* TiHfN [Pmn21, orthorhombic], neutral titanium-on-hafnium antisite, 24-atom supercell: GGA-PBE N(E) within ~0.4 eV of E_F 0.513 states/eV per atom
* Ga2AlInAs3Sb [P1, triclinic], cadmium atom occupying an indium lattice site, on 1 of 4 sublattice sites: GGA-PBEsol calculated E_LUMO − E_HOMO 0.000 eV